DFT results

## K5As3O10 in P212121
r²SCAN results
mean Bader charge (K): 0.87 e
mean Bader charge (As): 2.75 e
mean Bader charge (O): -1.26 e

## S8Ta4Zn in F-43m, #216
r²SCAN results
mean Bader charge (Zn): 0.97 e
mean Bader charge (Ta): 1.82 e
mean Bader charge (S): -1.03 e

## Pt4SiSr4 in P42/n, #86
r²SCAN results
mean Bader charge (Sr): 1.35 e
mean Bader charge (Pt): -1.71 e
mean Bader charge (Si): 1.46 e

## Dy3NpRb3S8 in R-3m, #166
r2SCAN+rVV10 results
mean Bader charge (Rb): 0.82 e
mean Bader charge (Dy): 1.97 e
mean Bader charge (Np): 2.04 e
mean Bader charge (S): -1.30 e

## CaCdO4Sn in Imma, #74
r²SCAN results
mean Bader charge (Ca): 1.60 e
mean Bader charge (Cd): 1.27 e
mean Bader charge (Sn): 2.51 e
mean Bader charge (O): -1.34 e

## Ga5Hf2Ni3 in Cmc21, #36
r²SCAN results
mean Bader charge (Hf): 1.60 e
mean Bader charge (Ni): -0.89 e
mean Bader charge (Ga): -0.11 e

## Sc3CoPt2 in Cmmm
r²SCAN results
mean Bader charge (Sc): 1.60 e
mean Bader charge (Co): -1.13 e
mean Bader charge (Pt): -1.84 e

## BiGe3Sr2Zn4 in P-4m2, #115
r²SCAN results
mean Bader charge (Sr): 1.41 e
mean Bader charge (Zn): 0.06 e
mean Bader charge (Ge): -0.87 e
mean Bader charge (Bi): -0.44 e

## La2MoO5 in P4/m, #83
r2SCAN+U results
mean Bader charge (La): 2.17 e
mean Bader charge (Mo): 2.13 e
mean Bader charge (O): -1.29 e

## CsI3Sr in Cmcm, #63
r2SCAN+rVV10 results
mean Bader charge (Cs): 0.82 e
mean Bader charge (Sr): 1.55 e
mean Bader charge (I): -0.79 e

## CsHO4RaSi in P21, #4
r²SCAN results
mean Bader charge (Cs): 0.84 e
mean Bader charge (Ra): 1.68 e
mean Bader charge (H): 0.61 e
mean Bader charge (Si): 3.28 e
mean Bader charge (O): -1.60 e

## MoO2 in Fm-3m
r2SCAN+U results
mean Bader charge (Mo): 2.38 e
mean Bader charge (O): -1.19 e